tetragonal MoC2 (space group I4/mmm, No. 139) / MACE-MPA-0 (machine-learned potential) / formation energy: 0.91 eV/atom
CuAu-ordered GaAlN2, [110], [001] shear strain component = +1.5% / HSE06@PBE / calculated band gap: 4.16 eV
rhombohedral NaLiNb2O6 (space group R3, No. 146), P = 4 GPa / GGA-PBEsol / volume: 11.0 Å³/atom
orthorhombic CaS3 (space group Pmm2, No. 25) / DFT-LDA / mean Fermi velocity: 13.33 10⁵ m/s
orthorhombic Bi2Se3 (space group Immm, No. 71) / PBE+D3(BJ) / energy relative to the R-3m structure: 240.3 meV/atom
Cd2Zn8S8TeSe (space group Pm), -0.75% uniaxial strain along [100] / Stillinger-Weber (force field) / energy relative to the unstrained cell: 0.390 meV/atom / uniaxial stress, positive in tension: -0.758 GPa
hexagonal Al4B4N4As3P (space group P-6m2, No. 187), +4.5% equibiaxial strain in (0001) / PBE+D3(BJ) (remark: doubtful) / energy relative to the unstrained cell: 92.48 meV/atom
GeSi2N4 (space group R3m), +2.4% biaxial strain in the (11-20) plane / SevenNet-0 (machine-learned potential) / energy relative to the unstrained cell: 20.07 meV/atom / mean in-plane stress, positive in tension: 14.03 GPa
orthorhombic NaYZr2O6 (space group Amm2, No. 38) / r²SCAN / calculated smallest direct gap: 4.471 eV
A15 V3Ga (space group Pm-3n, No. 223), +1.5% strain applied along the [001] axis / GGA-PBE / density of states within about 0.2 eV of the Fermi level: 1.874 states/eV per atom / energy relative to the unstrained cell: 1.505 meV/atom / uniaxial stress, positive in tension: 1.783 GPa
rhombohedral Li2TaSbO6 (space group R3, No. 146) / PET-OMat-S (machine-learned potential) / bulk modulus: 141 GPa
monoclinic Ga2B3N3As2 (space group Cm, No. 8), P = 4 GPa / GGA-PBE / volume: 11.0 Å³/atom